First-principles data

Compound, System, Functional, Remark, Result
the aqueous cleavage of the Si-N bond of Si(NH2)2F-N(SiH3)2 (a cluster model of silicon nitride) by H2PO4⁻, "3 further explicit waters, etchant at 1 mol/L, associative path", LC-ωPBE-D3(BJ)/SMD//B3LYP-D4, "this method missed its lab check; the change with temperature is unreliable; probably overstates the barrier, as another protonated group would leave first; ωB97M-V's Si-N barriers are far below those from measured etch rates", log10(k_Eyring/s⁻¹) per bond at 80 °C with 1 mol/L etchant 4.5; log10(k_Eyring/s⁻¹) per bond at 160 °C with 1 mol/L etchant 6.0
the aqueous oxidation of the In-As bond of In(OH)2(H2O)-AsH2 (a cluster model of InAs) by H2O2, "4 further explicit waters, etchant at 1 mol/L, multistep oxidation", r2SCAN-D4/SMD//B3LYP-D4, "this method missed its lab check; the change with temperature is unreliable; B3LYP-D4 and ωB97M-V disagree, so the saddle may be misplaced; the metal has fewer neighbors than in many solids, so may react far more easily than its film; the metal may hold too few waters; ωB97M-V's barriers on metals are below measured ones", log10(k_Eyring/s⁻¹) per bond at 80 °C with 1 mol/L etchant 2.3